Simulation summary

binary-encounter-Bethe (BEB) theory on G0W0 levels//ωB97X-D3(BJ) gives gaseous SiOCl (name: chlorooxosilicon) (remark: this method missed its lab check) a peak total electron-impact ionization cross section of 7.81 Å². r²SCAN gives N on P's site next to a vacancy of P in zinc-blende InP (F-43m) (charge -1, C1 symmetry, local vibrational mode: the 3rd highest of 3) an isotope shift of the harmonic wavenumber (¹⁵N in place of ¹⁴N at the defect's N) of -12.0 cm-1.